First-principles data

With r2SCAN+rVV10, we obtain for CTa2Te2 in P-3m1 a colour CIELAB (L*) of 68, a colour CIELAB (a*) of 8, a colour CIELAB (b*) of -7 and a colour CIELAB (C*) of 11.

With r2SCAN+rVV10, we obtain for Bi3Te4 in C2/m an absorption of a small sphere in water (400 to 700 nm) of 10 μm²/μm³ and an absorption of a small sphere in water (700 to 1350 nm) of 2.4 μm²/μm³.

Calculations on AgF11Zr2 in Ibam with r2SCAN yield a gap slope with pressure of 40.5 meV/GPa, a theoretical gap slope with log volume of -1.72 eV, a theoretical least direct gap slope with log volume of -1.69 eV and a hydrostatic bulk modulus of 42.6 GPa.

With r2SCAN, we obtain for Ca2GeP2 in P2_1/c an electron effective mass of 0.56 m_e.